First-principles data

compound & symmetry & method & formation enthalpy [eV/atom] \\
\hline
Ti₃Mn₃GeSi₂ & P6̄2m, #189 & GGA-PBEsol & -0.64 \\
LaMo3N5 & Pm & r²SCAN & -0.88 \\
MnFeF₅ & C2/c, #15 & HSE & -2.77 \\
PtVSbS6 & P2/m & r2SCAN+rVV10 & -0.58 \\
pyrochlore lutetium pyrogermanate & Fd3̄m, #227 & r²SCAN & -2.82 \\
Be3Zn3P4 & Pmm2 & GGA-PBEsol & -0.18 \\
EuTiCr3As5 & Pnma & r²SCAN & -0.71 \\
ZnGeSiO₅ & C2/c, #15 & r²SCAN & -2.17 \\